Compound & Space group & System & Theory & Remark & Result & experimental value \\
\hline
nickel tin selenide Ni$_2$SnSe$_3$ & P$\bar{3}$m1, #164 & - & r2SCAN+rVV10 & the magnetic order is undecided & highest magnetic moment on any atom 1.10 Bohr magnetons; magnetic polarization J 0.00 T; Fermi-level spin polarization magnitude 0.00 %; magnetic energy difference ΔE = E$_{other}$ − E$_{FM}$ (lowest-energy other order) -3 meV per magnetic atom & - \\
intermetallic LuCu$_2$Ga & P6$_3$/mmc, #194 & (10$\bar{1}$6) slab & r2SCAN & - & work function Φ 3.56 eV & - \\
Ag$_2$InBO$_4$ & I$\bar{4}$, #82 & (101) slab & r2SCAN & - & γ$_{surf}$ 0.54 J/m² & - \\
intermetallic LaPt$_7$ & Fm$\bar{3}$m, #225 & no spin & r2SCAN & - & volume per atom 16.9 Å³ per atom & - \\
intermetallic Zr$_6$Cu$_{16}$Al$_7$ & Fm$\bar{3}$m, #225 & - & r2SCAN & - & volume per atom 14.4 Å³ per atom & - \\
ZrCo7Pd24 & Pm-3m & (210) surface & r2SCAN & - & γ$_{surf}$ 1.85 J/m² & - \\
Y$_4$GeN$_3$ & P6$_3$/mmc, #194 & (21$\bar{3}$0) slab & r2SCAN & - & γ$_{surf}$ 1.47 J/m² & - \\
La$_2$SbO & P4/nmm, #129 & (001) slab & r2SCAN & - & γ$_{surf}$ 0.55 J/m² & - \\
lutetium yttrium manganese oxide Lu$_8$Y$_7$MnO$_{24}$ & C2/m, #12 & - & r2SCAN0 & - & volume per atom 14.3 Å³ per atom & - \\
ordered InSb$_{0.125}$As$_{0.875}$ & F$\bar{4}$3m, #216 & - & r2SCAN+rVV10 & - & volume per atom 28.9 Å³ per atom & - \\
CaGeO3 & C2/c & - & r2SCAN & - & total (electronic + ionic) dielectric constant 10.8 & CaGeO3 (perovskite, Pnma): static permittivity = 25 (approximate, decompressed high-pressure phase, infrared reflectivity) \\
4H-SiC & P63mc & Ta on Si's site & the study of a defect (r2SCAN, against HSE06's band edges, with one trapped carrier's self-interaction removed) & - & mid-gap defect formation energy in the most favourable chemical-potential limit 3.09 eV; mid-gap defect formation energy minimised over sites and allowed chemical potentials 3.09 eV & - \\